Crystal & Symmetry & Case & Functional & Remark & Result \\
\hline
PbNaCsF6 & P312 & - & SevenNet-l3i5 (machine-learned potential) & - & V/N 22 A^3/atom \\
Ni2CuMo & I4/mmm & on the lattice of MoPtNi2 & PBEsol & - & magnetic moment 0.0 μB per atom \\
GaB4P5 & R3m & - & PET-OMat-S (machine-learned potential) & - & ΔEf -0.3 eV per atom \\
GaZn2La3 & P4/mmm & +1.5% biaxial strain in the (100) plane & rMS-RPBEl & - & electronic density of states near the Fermi level (within about 0.2 eV) 1.067 states/eV per atom \\
AlCuNiZr & F-43m & +1.5% biaxial strain in the (001) plane & MS-PBEl & - & electronic density of states near the Fermi level (within about 0.2 eV) 0.452 states/eV per atom; average band velocity magnitude at EF 3.810 10⁵ m/s; E_strained − E_unstrained 3.110 meV per atom; direction-averaged in-plane stress σip (positive for tension) 2.617 GPa \\
TaMoIr10 & C2/m & - & r²SCAN & - & V/N 15 A^3/atom \\
YZr2Al & P4/mmm & - & PBEsol & without LO-TO splitting & maximum zone-center phonon frequency (no LO-TO splitting) 237 cm-1 \\
HgCd5S2Te4 & P3m1 & - & Stillinger-Weber (force field) & - & V/N 31 A^3/atom \\